With DFT-r2SCAN, we obtain for Ba<sub>2</sub>HfF<sub>8</sub> in Cm, monoclinic a hole eff. mass (8° from a) of 8.9 mₑ and an effective mass of holes at 8° to the ab-plane normal of 29 mₑ.
With r2SCAN+U, we obtain for ZnNi3B4O10 in P1 an incompressibility of 147 GPa.
With DFT-r2SCAN, we obtain for CaPd<sub>3</sub>Si<sub>2</sub> in Imma, orthorhombic a stiffness matrix element C<sub>11</sub> of 256 GPa, a stiffness matrix element C<sub>12</sub> of 89.1 GPa, a stiffness matrix element C<sub>13</sub> of 102 GPa, a stiffness matrix element C<sub>22</sub> of 179 GPa, a stiffness matrix element C<sub>23</sub> of 87.4 GPa and a stiffness matrix element C<sub>33</sub> of 194 GPa.
With DFT-r2SCAN, we obtain for Sr<sub>3</sub>Ca<sub>2</sub>Mg in Cmmm, orthorhombic an average QTAIM charge of Sr of 0.97 e, an average QTAIM charge of Ca of -0.47 e and an average QTAIM charge of Mg of -1.99 e.
Calculations on Cs<sub>7</sub>Au<sub>5</sub>O<sub>2</sub> in Immm, orthorhombic with DFT-r2SCAN yield a calculated direct band gap of 1.13 eV and a calculated SOC-corrected band gap of 0.96 eV.
With DFT-r2SCAN, we obtain for AgSnAsS<sub>4</sub> in Imma, orthorhombic a ΔE<sub>f</sub> of -0.26 eV atom⁻¹.
Calculations on RaMgBiH in P3m1, trigonal with r2SCAN+rVV10 yield an electron effective mass of 0.25 mₑ.
With r2SCAN+U, we obtain for LiV2O3(PO4) in P21 a shortest P–O bond length of 1.52 Å, a shortest V–O bond length of 1.72 Å and a shortest Li–O bond length of 1.90 Å.
Calculations on TmFe₂Si₂ in No. 139 with DFT-r2SCAN yield a reflectivity (450 nm) of 39 %, a reflectivity (550 nm) of 46 %, a reflectivity (633 nm) of 48 % and a reflectivity (650 nm) of 48 %.
Calculations on Ta<sub>4</sub>Pt<sub>5</sub>Sn<sub>5</sub> in I-4, tetragonal with DFT-r2SCAN yield a DOS effective mass m<sub>d</sub>* of the conduction band of 2.1 mₑ, a N<sub>C</sub> (300 K) of 7.5e+19 cm^-3, a spacing of the two lowest CBs of 0.02 eV, a hole effective mass of 1.5 mₑ, a m*<sub>DOS</sub>,h of 4.3 mₑ and an effective DOS N<sub>v</sub> (T = 300 K) of 2.2e+20 cm^-3.
Calculations on RbKC<sub>2</sub> in Pnma, orthorhombic with DFT-r2SCAN yield a m<sub>h</sub>* (∥ b) of 1.7 mₑ, an effective mass of holes in the a direction of 9.4 mₑ and a hole eff. mass (c direction) of 14 mₑ.
With r2SCAN shifted to the HSE06 gap, we obtain for Nd<sub>2</sub>MoN<sub>4</sub> in Fddd, orthorhombic (remark: 4f levels left out) a calculated absorption onset energy minus bandgap of 0.39 eV, a direct absorption onset at α = 10 μm⁻¹ of 3.28 eV, a 589 nm absorption coefficient due to k-conserving transitions of 0.11 per μm and a theoretical maximum power conversion efficiency of a 0.5 μm thick solar cell from direct absorption of 12.9 %.